Simulation summary

Compound	Symmetry	System	Functional	Result
TaVRh6	P4/mmm	Ti substituting for Ta, 1 in 4	TM	density of states within about 0.4 eV of the Fermi level 0.641 states/eV per atom
tetragonal intermetallic Ti$_{4}$CoSn	P4/mcc	In at the Sn position, 1 out of 4	SCAN+rVV10	density of states within about 0.4 eV of the Fermi level 1.248 states/eV per atom
Ir3Pd5	Cmmm	-	r2SCAN meta-GGA	density of states within about 0.4 eV of the Fermi level 1.276 states/eV per atom
tetragonal ordered W$_{1.5}$Mo$_{0.5}$CuAl$_{5}$	P4/mmm	neutral C interstitial, calculated in a cell of 32 atoms	r2SCAN meta-GGA	density of states within about 0.4 eV of the Fermi level 0.216 states/eV per atom
monoclinic intermetallic V$_{3}$NiIr$_{2}$	C2/m	-	r2SCAN meta-GGA	density of states within about 0.4 eV of the Fermi level 0.874 states/eV per atom; energy of mixing from VIr and VNi in the P4/mmm structure -36.10 meV/atom
tetragonal intermetallic MgHfPt$_{14}$	P4/mmm	-	r2SCAN meta-GGA	density of states within about 0.4 eV of the Fermi level 1.013 states/eV per atom
trigonal SnPtS$_{3}$Te	P3m1	-	HSE06 hybrid DFT	density of states within about 0.4 eV of the Fermi level 0.281 states/eV per atom
trigonal titanium hafnium tantalum selenide TiHfTaSe$_{6}$	P3m1	neutral Se monovacancy (site 3 of 6), calculated in a cell of 36 atoms	r²SCAN+D3(BJ)	density of states within about 0.4 eV of the Fermi level 0.456 states/eV per atom
tetragonal lanthanum scandium platinum silicide La$_{2}$ScPt$_{3}$Si$_{4}$	P-4m2	neutral Sc on the Pt site (5-fold site), calculated in a cell of 30 atoms	optB88-vdW	density of states within about 0.4 eV of the Fermi level 0.440 states/eV per atom
RhPd7	Fm-3m	neutral B interstitial, 32-atom cell	optB88-vdW	density of states within about 0.4 eV of the Fermi level 1.550 states/eV per atom
Ru2Co5Cu5	P3m1	-	OFR2	density of states within about 0.4 eV of the Fermi level 0.829 states/eV per atom; spin polarisation near the Fermi level -22.46 %; largest spin moment on one atom 1.723 μB
TiMoSiC3	P3m1	-	WC	density of states within about 0.4 eV of the Fermi level 0.254 states/eV per atom